With PBEsol, we obtain for trigonal Al$_{3}$As$_{4}$B$_{3}$Sb$_{2}$ (P3m1) a ΔE$_{f}$ of 0.14 eV/atom.
With TM, we obtain for cubic calcium fluorobromide (F$\bar{4}$3m) an atomic volume of 22.1 Å^3/atom.
Calculations on tetragonal Cu$_{2}$GeTe$_{4}$Zn (I$\bar{4}$) (uniaxial ε_[100] = +2%, ε$_{⊥}$ = 0) with HSE06 yield a calculated energy gap of 0.51 eV.
With HISS, we obtain for CaMgRh2N2 (Fmmm) an atomic volume of 14.3 Å^3/atom.
With r²SCAN, we obtain for Y3Zn2Ga (P-3m1) a ΔE$_{f}$ of -0.51 eV/atom.
Calculations on orthorhombic ordered SrS$_{0.25}$Se$_{0.75}$ (Cmmm) with r²SCAN yield a ρ$_{calc}$ of 4.281 g/cm³, an average distance from each atom to its closest neighbor of 3.091 Å, an a-axis lattice constant of 8.793 Å, a lattice constant b of 12.43 Å, a cell parameter along the c axis of 4.395 Å and an average distance from the Sr site to its 6 nearest neighbors of 3.109 Å.
Calculations on tetragonal lutetium arsenate (P4/nbm) with LDA yield a calculated energy gap of 3.14 eV.
With r²SCAN, we obtain for orthorhombic ordered Mg$_{0.5}$Cd$_{0.25}$Zn$_{0.25}$Te$_{0.5}$Se$_{0.5}$ (Pmm2) a directionally averaged hole effective mass (harmonic mean) of 0.388 m_e, an ω$_{max}$(Γ) of the simulation cell of 274.1 cm⁻¹ and an enthalpy of mixing ΔH$_{mix}$ from the Pmm2 end members Mg$_{2}$CdZnTe$_{4}$ and Mg$_{2}$CdZnSe$_{4}$ of 21.03 meV per atom.
Calculations on tetragonal IrSnSr (P4/nmm) with HISS yield an atomic volume of 25.4 Å^3/atom.
With M11, we obtain for monoclinic ordered Cs$_{0.5}$Rb$_{0.5}$AgBr$_{0.5}$Cl$_{1.5}$ (Cm) a calculated energy gap of 8.62 eV.
With vdW-DF-cx, we obtain for trigonal Cs$_{2}$F$_{6}$InLi (P$\bar{3}$m1) (strained +1.5% in shear between [11$\bar{2}$0] and [0001]) a calculated energy gap of 5.73 eV.
With rMS-RPBEl, we obtain for tetragonal Ag$_{4}$Al$_{2}$La (I4/mmm) a ΔE$_{f}$ of -0.32 eV/atom.